Computed values

ordered In₀.₅Al₀.₅N (space group Pmn2₁, orthorhombic) was studied in DFT (PBE), where its lowest optical phonon at the zone centre (negative if imaginary) equals 101.0 cm⁻¹. Within DFT (PBE), hcp lithium (-1% uniaxial strain along [11-20]) is found to have a lowest optical phonon at the zone centre (negative if imaginary) of 99.53 cm⁻¹. Within DFT (PBEsol), a sheet of MoSTe (+3% biaxial strain in its plane) is found to have a lowest optical phonon at the zone centre (negative if imaginary) of 160.6 cm⁻¹. hcp aluminum (space group P6₃/mmc, hexagonal) (+3% shear strain between [1-100] and [11-20]) was studied in DFT-LDA, where its lowest optical phonon at the zone centre (negative if imaginary) equals 144.6 cm⁻¹. WO3 (space group P4/nmm) (-2% biaxial strain in the (001) plane) was studied in DFT (PBE), where its lowest optical phonon at the zone centre (negative if imaginary) equals -131.2 cm⁻¹. TiO₂ (titanium dioxide) (space group Fd3̄m, cubic) (at 1.5 GPa) was studied in DFT (PBE), where its lowest optical phonon at the zone centre (negative if imaginary) equals -67.17 cm⁻¹, its mean electronic relative permittivity equals 3.209, its long-wavelength refractive index (mean over directions) equals 1.791 and its birefringence (extraordinary less ordinary index) equals 0.000. When TiO2 (phase not stated) at ambient pressure is measured, the refractive index is 2.58. When TiO2 (rutile, P42/mnm) at ambient pressure is measured, the electronic permittivity is 7 (single crystal, direction not clearly stated) and the size of the birefringence is 0.287 (at 589 nm). CuPt-ordered Ga₀.₅Al₀.₅As (+3.6% uniaxial strain along [0001], other dimensions held) was studied in DFT (PBEsol), where its lowest optical phonon at the zone centre (negative if imaginary) equals 67.94 cm⁻¹. Within SevenNet-l3i5 (machine-learned potential), Hf₃Zr₂B₄N (space group R3m, rhombohedral) is found to have a lowest optical phonon at the zone centre (negative if imaginary) of 80.70 cm⁻¹.